Q: What does r2SCAN with HSE06 band edges + a polaron self-interaction correction give for Ag on the Al site in zinc-blende aluminum monophosphide (remark: less sure for a partly filled d or f shell; may be too deep)?
A: The ε(-1/-2) − E$_v$ is 1.62 eV and the E$_c$ − ε(-1/-2) is 0.66 eV.

Q: What does DD-r2SCAN give for interstitial Ta in beta-Si3N4 [P63/m] (net spin 2 μB at charge +3 and 3 μB at charge +2)?
A: The ε(+3/+2) − E$_v$ is 1.13 eV and the E$_c$ − ε(+3/+2) is 5.82 eV.

Task: estimate the DD-r2SCAN result for Y on the Ca site complexed with Na on the Ca site in cubic CaF$_2$ (calcium difluoride) [Fm-3m, No. 225] (in its lowest form at each charge) (remark: not checked against measurements).
Answer: ε(+1/0) − E$_v$ 2.85 eV, pressure coefficient of the (+1/0) charge transition level with respect to the valence band edge -7 meV/GPa and rate of change with pressure of E$_C$ − E$_T$ for the (+1/0) level 78 meV/GPa

Task: estimate the r²SCAN result for an extra Ru atom in amorphous TiSi2O6 (mean over cells' lowest sites) (remark: not checked against measurements; a learned potential made the glass).
Answer: ε(+3/+2) − E$_v$ 0.82 eV and ε(0/-1) − E$_v$ 3.73 eV

Task: estimate the DD-r2SCAN result for N on the O site in HfZrO$_4$ (hafnium zirconate) [Pc, No. 7] (on the O site with 2 Hf + 2 Zr neighbours at a mean 2.19 Å, and after taking an electron on the O site with 2 Hf + 2 Zr neighbours at a mean 2.19 Å, net spin 0 μB at charge +5 and 1 μB at charge +4, in a metastable form at charge +4) (remark: it has rearranged away from the named sites; one charge is never the lowest (negative U); an unsure charge correction; a lower structure may be missing).
Answer: ε(+5/+4) − E$_v$ 4.22 eV and E$_c$ − ε(+5/+4) 2.11 eV

Q: What does DD-RSH-CAM give for a P interstitial defect in orthorhombic Si$_2$CN$_4$ (silicon carbodiimide nitride) [Aea2, No. 41] (remark: a lower state may be missing; this method missed its lab check)?
A: The ε(+1/0) − E$_v$ is 3.19 eV, the E$_c$ − ε(+1/0) is 4.27 eV, the ε(0/-1) − E$_v$ is 3.80 eV and the E$_c$ − ε(0/-1) is 3.66 eV.

Task: estimate the DD-RSH-CAM result for Ir on the Al site in cubic Ga$_3$AlP$_4$ [P-43m, No. 215] (an ordered alloy) (remark: spin-orbit coupling matters here, and is left out; less sure for a partly filled d or f shell; a lower state may be missing; a charge may not be stable).
Answer: ε(+1/0) − E$_v$ 1.09 eV, E$_c$ − ε(+1/0) 1.28 eV, ε(0/-1) − E$_v$ 1.12 eV and E$_c$ − ε(0/-1) 1.25 eV

Q: What does HSE06 give for Zr on the Al site in cubic InAl$_3$P$_4$ [P-43m, No. 215] (an ordered alloy) (remark: less sure for a partly filled d or f shell; the host's gap may be too narrow; this method missed its lab check)?
A: The ε(+1/0) − E$_v$ is 1.63 eV and the E$_c$ − ε(+1/0) is 0.77 eV.

Q: What does r2SCAN+rVV10 give for a lone Ni adatom on free-standing phosphorene-like (puckered) monolayer GeS (remark: an unsure charge correction; such values missed their lab check)?
A: The ε(-1/-2) − E$_v$ is 1.98 eV, the E$_c$ − ε(-1/-2) is 0.00 eV and the absolute (-1/-2) transition level (vacuum level = 0) is -3.36 eV.

Q: What does r²SCAN give for Ag on Si's site in 3C-SiC [F-43m] (net spin 2 μB at charge -1 and 1 μB at charge -2) (remark: the spin is unsure; one charge would lose its carrier to a band; this method missed its lab check)?
A: The ε(-1/-2) − E$_v$ is 1.74 eV and the E$_c$ − ε(-1/-2) is -0.02 eV.

Task: estimate the r²SCAN result for a native P interstitial in InP (indium monophosphide) (net spin 0 μB at charge +3 and 1 μB at charge +2) (remark: one charge is never the lowest (negative U); this method missed its lab check).
Answer: ε(+3/+2) − E$_v$ 0.00 eV and E$_c$ − ε(+3/+2) 1.03 eV

Task: estimate the r2SCAN with HSE06 band edges + a polaron self-interaction correction result for K on the B site in monoclinic Al$_7$BN$_8$ [Cm, No. 8] (an ordered alloy) (remark: not converged with the cell's size; the host's gap may be too narrow).
Answer: ε(-1/-2) − E$_v$ 1.76 eV and E$_c$ − ε(-1/-2) 3.32 eV

Q: What does DD-RSH-CAM give for Bi on the Ta site in ferroelectric lithium metatantalate (remark: spin-orbit coupling matters here, and is left out)?
A: The ε(0/-2) − E$_v$ is 3.86 eV and the E$_c$ − ε(0/-2) is 2.68 eV.

Q: What does HSE06 give for a Cr interstitial defect in rhombohedral Pb$_2$ZrTiO$_6$ (lead zirconate titanate 50/50) [R3m, No. 160] (remark: a lower state may be missing; less sure for a partly filled d or f shell; a charge may not be stable; an unsure finite-size correction; the host's gap is unsure; this method missed its lab check)?
A: The ε(+5/+4) − E$_v$ is 0.02 eV and the E$_c$ − ε(+5/+4) is 3.90 eV.

Q: What does DD-RSH-CAM give for Na on the Mg site in tetragonal MgZnSe$_2$ [P-4m2, No. 115] (an ordered alloy) (remark: a charge may not be stable; this method missed its lab check)?
A: The ε(+2/+1) − E$_v$ is 0.17 eV and the E$_c$ − ε(+2/+1) is 3.58 eV.

Task: estimate the r²SCAN result for a single vacancy complexed with a substitutional Al atom in Ge (germanium) (in its lowest form at each charge).
Answer: ε(-2/-3) − E$_v$ 0.27 eV, pressure coefficient of the (-2/-3) charge transition level with respect to the valence band edge 11 meV/GPa and rate of change with pressure of E$_C$ − E$_T$ for the (-2/-3) level 36 meV/GPa